- Pb2La (No. 65): r2SCAN meta-GGA cell volume per atom 31.3 Å³ per atom
- BeBaBP2 (No. 26): r2SCAN meta-GGA width of the transparency window above the lowest plasmon 0.23 eV, energy width of the hyperbolic regime 0.00 eV, CIE 1976 a,b chroma 10, L* colour parameter 50, a* (CIE 1976 L*a*b*) -2, CIELAB b* -10
- CrSe (No. 66): r²SCAN+rVV10 effective mass of electrons 1.39 m_0
- TaGa3Si2N4 (No. 187): r²SCAN+rVV10 ΔEf -0.80 eV/atom